Calculated properties

formula  space group  system  method  remark  relative total energy (ferromagnetic start = 0) [meV per Mn atom]
F$_{6}$MgMn  Fm$\bar{3}$m  up-up-down-down spin configuration  HSE  doubtful: the k-mesh, or the interpolation on it, may be too coarse  -2.456
Ir$_{8}$MnRe  P4/m  spin spiral, turn angle 120°  AM05  doubtful  18.14
HfMn$_{4}$Zr  F$\bar{4}$3m  up-up-down-down spin configuration  WC  doubtful: it includes the strain energy of another functional's geometry  28.95
TiMnAs  P-62m  spins up-up-down  r²SCAN  doubtful  -24.88
MnPPd  P$\bar{6}$2m  magnetic ordering: UUD  HSE12s  doubtful: the result may owe much to the strain of another method's geometry  84.10
Ir$_{3}$Mn$_{4}$PtSn$_{4}$  P$\bar{4}$3m  up-up-down-down spin configuration  GGA-PBEsol  doubtful  -84.04
TaMnIr6  P4/mmm  spins up-up-down  WC  doubtful  56.28
BMnPb  P2$_{1}$/m  up-up-down-down spin configuration  HSE12s  doubtful: the result may owe much to the strain of another method's geometry  76.08